First-principles data

Task: estimate the PBEsol result for a thin film exposing the (101) face of FeNi (~10 Å thick ({111} of the parent cubic lattice), outermost Fe replaced by Mn).
Answer: near-Fermi-level density of states (DOS, window half-width ≈ 0.2 eV) 0.832 states/eV per atom, spin polarization near the Fermi level -29.17 % and maximum spin magnetic moment on a single atom 3.135 μ_B

Task: estimate the r2SCAN+rVV10 result for a freestanding sheet of trigonal TiSeTe [P3m1] (3L).
Answer: near-Fermi-level density of states (DOS, window half-width ≈ 0.2 eV) 0.361 states/eV per atom